freestanding (101)-oriented monoclinic Hf0.5Zr0.5O2 (P21/c) thin film with a thickness of 5 cation layers, clean surfaces, Hf and Zr occupying alternate lattice planes | r2SCAN+rVV10 (remark: not checked against measurements) | mean cation–O bond length for 2-coordinate O on the lower-vacuum-level side 1.98 Å | Bader charge averaged over O sites bound to 2 cations on the face of lower vacuum level -1.26 e | mean cation–O bond length for 3-coordinate O on the lower-vacuum-level side 2.12 Å | Bader charge averaged over O sites bound to 3 cations on the face of lower vacuum level -1.32 e | mean cation–O bond length for 4-coordinate O on the lower-vacuum-level side 2.18 Å | Bader charge averaged over O sites bound to 4 cations on the face of lower vacuum level -1.35 e
gaseous GeMe3(NH2), name: aminotrimethylgermane | B2GP-PLYP-D3(BJ)//ωB97X-D3(BJ) (remark: not checked against measurements) | IP_vert 9.10 eV | adiabatic IE 8.40 eV
ZrO2:Sn (18.8 cat%) in the monoclinic P21/c phase, 0 GPa, Zr26Sn6O64 quasirandom supercell, single configuration | LDA (remark: not checked against measurements) | shortest lattice parameter of the pseudocubic cell 5.089 Å | middle pseudocubic lattice parameter 5.152 Å | long-axis lattice parameter of the pseudocubic cell 5.271 Å
bare Ag(111), ordered monolayer of the thiol C2H6S (R-SH → RS* + ½ H2, R = ethyl), 5.56 molecules per nm², 2 per cell | rev-vdW-DF2 (remark: this kind of calculation missed its lab check; without the metal adatoms that real thiolates bind; such changes were mostly too negative) | work function change upon coating -0.62 eV
Si (silicon) (Fd-3m, cubic), ordered alloy with Bi substituting for 1 of 16 Si atoms, neutral Si15Bi supercell, space group F-43m, (111)[11-2] shear, all other stress components relaxed | r²SCAN | normal strain εn across the shear plane at γ = 42% -1.3 % | normal strain εn across the shear plane at γ = 44% -1.7 % | normal strain εn across the shear plane at γ = 45.5% -2.0 % | normal strain εn across the shear plane at γ = 46.4% -2.1 % | normal strain εn across the shear plane at γ = 47.2% -2.3 % | normal strain εn across the shear plane at γ = 49% -2.7 %
the reaction BH2* → BH* + H* on Ni(111) | optB88-vdW//rev-vdW-DF2 (remark: the same calculation in rev-vdW-DF2 missed its lab check) | activation energy (Ea) relative to the adsorbed reactant state 0.15 eV
ZnO (wurtzite, [V_O] = 6.25% of O sites, uncompensated), Zn48O45 supercell, zero stress | r2SCAN+rVV10 (remark: not checked against measurements) | lattice parameter a 3.194 Å | unit-cell parameter c 5.135 Å
beta-silicon nitride (P63/m, hexagonal), complex formed by a P dopant on a Si site and an O interstitial (P_Si–O_i), charge 0, spin 1/2, about Cs symmetry, nucleus: Si with 4 N at 1.73 to 1.74 Å, 3.35 Å from the atom with the most spin, mean of 2 alike | HSE06 (remark: the isotropic part lacks core polarization) | weakest principal silicon-29 hyperfine coupling 1.26 MHz | median-magnitude eigenvalue of A(²⁹Si) 2.99 MHz | ²⁹Si principal hyperfine coupling constant of largest magnitude 3.11 MHz
alpha-Al2O3 (R-3c), interstitial Ru, net spin 2 μB at charge +4 and 1 μB at charge +3 | DD-r2SCAN (remark: the same atoms are lower as another defect; it has rearranged away from the named sites; an unsure charge correction; such values missed their lab check) | E(q = +4, Req of q = +3) − E(q = +4, Req of q = +4) 1.10 eV | Huang–Rhys factor for lattice relaxation after the charge-state change +3 → +4, evaluated in charge state +4 14 | energy of the effective phonon mode at charge +4, 1D configuration coordinate for the +4/+3 transition 69 meV | E(q = +3, Req of q = +4) − E(q = +3, Req of q = +3) 1.14 eV | Huang–Rhys factor for lattice relaxation after the charge-state change +4 → +3, evaluated in charge state +3 14 | energy of the effective phonon mode at charge +3, 1D configuration coordinate for the +4/+3 transition 71 meV
RuCp2 adsorbed on Ru/Si-terminated CsCl-type RuSi(110) | detailed balance with unit sticking on rev-vdW-DF2 (remark: this method missed its lab check on binding energies) | log10 of the rate constant for desorption in s⁻¹ at 200 °C 10.4 | log10 of the rate constant for desorption in s⁻¹ at 300 °C 11.3 | log10 of the rate constant for desorption in s⁻¹ at 400 °C 11.9
subsurface N_i in Ir(111), weakest-bound of 3 N_ads per cell (5.2 nm⁻²) taken to its lowest-energy site with depth between 2.15 and 4.3 Å, the rest remaining N_ads | rev-vdW-DF2 | ν_min(N) (lowest of 3 modes, fixed host) 682 cm⁻¹ | second lowest of the three N normal-mode frequencies in a rigid host 689 cm⁻¹ | highest of the three N normal-mode frequencies in a rigid host 760 cm⁻¹
Ru(0001) (clean surface), reaction HfI4 → HfI3* + I* at a full inhibitor layer of ethanol (bound by EtOH → C2H5O* + ½ H2; 5.7 per nm²), 1.57 nm² surface unit cell, gas-phase pressure of 10 Pa | transition-state theory on optB88-vdW//r2SCAN+rVV10 (remark: not checked against measurements; from a constrained structure, not a true saddle; includes a rearrangement of the surface; other bonds change too; the inhibitors move aside, over an unknown barrier; the top may be a constrained point on the way into the layer; with estimated vibrations) | Arrhenius activation energy at 250 °C, relative to the adsorbed state 1.28 eV | lg(k/s⁻¹) for the reaction starting from the adsorbed state, 250 °C 1.0 | log10 of the reaction probability per impingement at T = 250 °C -11.0
F2 on free-standing graphene, molecular adsorption, coverage 0.77 nm⁻² | r2SCAN+rVV10 (remark: at best metastable, as a reacted form is lower in r2SCAN+rVV10) | Bader charge on the adsorbate (net, positive for electron loss) -0.36 e | Φ(with adsorbate) − Φ(without adsorbate) 1.41 eV
methylated amorphous SiO2 with 2.8 Si-CH3/nm² and 1.4 OH/nm² (model of SiOCH), reaction O-H* + Ru(EtCp)2 → O-Ru(EtCp)* + EtCpH (Ru(EtCp)2 = bis(ethylcyclopentadienyl)ruthenium) at a full inhibitor layer of butyltrihydroxysilane (bound by Si(nBu)(OH)3 → SiC4H11O3* + H*; 2.8 per nm²), 1.45 nm² surface unit cell, gas-phase pressure of 10 Pa | transition-state theory on optB88-vdW//r2SCAN+rVV10 (remark: not checked against measurements; a higher saddle may lie on the way; a lower path may exist; one patch of a glass that a learned potential made; the slab may have a lower form; with estimated vibrations) | log10 of the net rate per site in s⁻¹ at 150 °C, for this reaction in the absence of competing ones -36.9 | log10 of the net rate per site in s⁻¹ at 250 °C, for this reaction in the absence of competing ones -30.1 | log10 of the net rate per site in s⁻¹ at 350 °C, for this reaction in the absence of competing ones -25.4
the gas-phase dissociation Mo(NtBu)2Cl2⁻ → Mo(NtBu)Cl2⁻ + NtBu | ωB97M-V//ωB97X-D3(BJ) (remark: not checked against measurements; far from the other functionals; a ground state's spin is unsure) | ΔE_diss(0 K) 4.40 eV
Pca21-Hf0.75Zr0.25O2 90° domain wall (head-to-tail, (011) plane), a twin that exchanges b and c, by the operation (a,c,b), cations ordered with one Zr in each 12-atom cell | HSE06 on r2SCAN+rVV10 geometries (remark: not checked against measurements) | calculated bandgap (of a single domain, on the supercell's k-mesh) 5.82 eV | calculated bandgap (with the walls, on the supercell's k-mesh) 5.75 eV | valence-band edge shift with respect to the single domain 0.06 eV | conduction band minimum relative to that of a single domain 0.00 eV | size of the potential step across the wall 0.14 eV
LuSi (lutetium monosilicide) (Cmcm, orthorhombic), substitutional O (O_Si) in the off-centre configuration | LAK + defect scattering theory (remark: not checked against measurements; another form has nearly the same energy) | direction-averaged residual resistivity per atomic percent in the dilute limit 52.4 μΩ cm per at.%
Ta (Im-3m), step along [1-10] on the (110) surface, unreconstructed, one layer high, from the vicinal (7 7 -2) surface with terraces 11.5 Å wide | r2SCAN+rVV10 on rescaled PBEsol geometries (remark: this method missed its lab check) | step energy per repeat unit along the edge 961 meV | step line energy 205.8 meV/Å
amorphous Ga2O3, O atom (of a hydroxyl; neighbours Ga at 1.93 Å (which has 5 O), Ga at 1.96 Å (5 O); H at 0.981 Å; 0.98 Å from the defect) at interstitial H (charge -1; as a hydroxyl; nearest metals Ga at 2.4 Å, Ga at 2.5 Å, Ga at 2.5 Å, Ga at 2.6 Å and Ga at 2.7 Å) | HSE06 on r2SCAN geometries (remark: such values missed their lab check; a learned potential made the glass; metals trap two of the electrons, and in HSE06 such forms are almost never as stable as charge +1; includes a lasting rearrangement of the glass) | nuclear quadrupole coupling constant C_Q of ¹⁷O 4.66 MHz | EFG asymmetry parameter η 0.58
W (Im-3m), step along [001] on the (110) surface, unreconstructed, one layer high, from the vicinal (320) surface with terraces 11.2 Å wide, for the W atom with 11 neighbours within 3.28 Å | PBEsol | displacement u⊥ from the bulk lattice site (normal to the vicinal plane, positive outwards) 0.01 Å | average bond length change relative to bulk -0.3 % | occupied d-band center relative to the Fermi level -2.40 eV
amorphous indium gallium zinc oxide with an atomic ratio of In:Ga:Zn = 3:1:2, O atom (bonded to 1 In and 2 Zn; to 1 In and 4 Zn without the defect; 2.96 Å from the defect) at an O vacancy (charge +2; the missing O was bonded to 2 In, 1 Ga and 1 Zn; nearest metals In at 2.1 Å, In at 2.3 Å, Ga at 2.4 Å, Zn at 2.9 Å and Ga at 3.3 Å) | r²SCAN (remark: not checked against measurements; a learned potential made the glass; includes a lasting rearrangement of the glass; without the cell's charged background, about 0.2 eV higher per unit of positive charge; with the core hole its sign may differ) | initial-state oxygen 1s core-electron binding energy minus its mean value in the film without defects -0.17 eV | initial-state contribution to the O 1s binding energy shift, referenced to the same atom with no defect present -0.10 eV
the gas-phase dissociative electron attachment e⁻ + SiHFI → SiHF + I⁻ | CCSD(T)//ωB97X-D3(BJ) (remark: not checked against measurements) | Eth (thermochemical, 0 K) -1.14 eV
the asymmetric 40.5° grain boundary (5 -14 3)/(-5 -13 6) (Σ23) in CsCl-type RuAl | PBEsol + Landauer transport (remark: the same calculation in r2SCAN missed its lab check on pure metals' clean boundaries; a form of nearly equal energy has another resistance) | area-normalized resistance 1.32 fΩ m² | mean electron reflection probability for incidence from the (5 -14 3) grain 63.5 % | mean electron reflection probability for incidence from the (-5 -13 6) grain 64.3 % | Landauer conductance per unit area 0.4844 ×10¹⁵ S/m²
B2 Co2 Y1 (I4/mmm, tetragonal) | TASK (remark: not checked against measurements) | (ρ₀λ)_a, constant mean free path 18.1 ×10⁻¹⁶ Ω m² | product of bulk resistivity and electron mean free path for current along c, with constant mean free path 10.1 ×10⁻¹⁶ Ω m² | (ρ₀λ)_avg, average over transport directions, constant mean free path 14.3 ×10⁻¹⁶ Ω m²
cyclo[C(CHCH)CHCHCHCHCH]* + O* → cyclo[C(CHCH)CCHCHCHCH]* + OH* on Mo(321) | harmonic transition-state theory on RPBE//rev-vdW-DF2 (remark: the barrier may be too low, as DFT didn't follow the whole path; a lower minimum lies just before the saddle) | log10 of the forward rate constant in site⁻¹ s⁻¹ at 200 °C and unit coverages -0.7 | log10 of the forward rate constant in site⁻¹ s⁻¹ at 300 °C and unit coverages 1.7 | log10 of the forward rate constant in site⁻¹ s⁻¹ at 400 °C and unit coverages 3.3
gas-phase reaction As(OH) → As + OH | CCSD(T)//PBE0-D3(BJ) (remark: not checked against measurements) | bond dissociation enthalpy (BDE) at 298 K 301.8 kJ/mol
breithauptite (nickel antimonide), (10-10) single crystal, transport along [-12-10], fully diffuse surface scattering (p = 0) | r2SCAN + a Boltzmann size-effect model (remark: not checked against measurements; its bulk resistivity comes from a calculation that missed its lab check) | line resistivity at 295 K (5 nm CD, aspect ratio 1) 30.9 μΩ cm | line resistivity at 295 K (10 nm CD, aspect ratio 1) 19.1 μΩ cm | line resistivity at 295 K (20 nm CD, aspect ratio 1) 13.2 μΩ cm
gas-phase reaction SnH3Br → SnH2 + HBr | ωB97M-V//PBE0-D3(BJ) (remark: not checked against measurements) | reaction enthalpy ΔHr at T = 298 K 174.7 kJ/mol | Gibbs free energy change of the reaction at 298 K and 1 bar 133 kJ/mol | Gibbs free energy change of the reaction at 500 K and 1 bar 105 kJ/mol | Gibbs free energy change of the reaction at 700 K and 1 bar 77 kJ/mol
AlSb (aluminum antimonide) (F-43m, cubic), Cr interstitial (Cr_i), chemical potentials referenced to the elemental phases | HSE06 (remark: a lower state may be missing; the guest may have taken a host atom's site; a hybrid suits this metal reservoir poorly; not checked against measurements) | ΔEf(q = -1) with the Fermi energy at the VBM 3.47 eV
the gas-phase reaction PH2(NCO) → PH + HNCO | transition-state theory on ωB97M(2)//PBE0-D3(BJ) (remark: not checked against measurements; the products need a change of spin) | log10 of the high-pressure-limit rate constant in s⁻¹ at 200 °C -16.6 | log10 of the high-pressure-limit rate constant in s⁻¹ at 300 °C -11.3 | log10 of the high-pressure-limit rate constant in s⁻¹ at 400 °C -7.5
O-site N in amorphous Ga-Zn mixed oxide ([Ga]:[Zn] = 1:2), O site, first coordination shell in the undefected structure: 2 Ga (1.86, 1.87 Å) + 1 Zn (2.00 Å) | HSE06 (relaxed in HSE06) (remark: a learned potential made the glass; not checked against measurements, and a related check on crystals missed; the RPA puts such levels lower in energy; one site in one model) | Ec − ε(1−/1+) 1.21 eV
low-density a-InGaZnO4 (ρ = 4.75 g/cm³), Ga atom (bonded to 4 O at 1.82 to 1.91 Å), pristine structure from quench run 6 | r2SCAN with semicore states (remark: such values missed their lab check; a learned potential made the glass) | ⁷¹Ga quadrupole coupling constant (C_Q) 18.3 MHz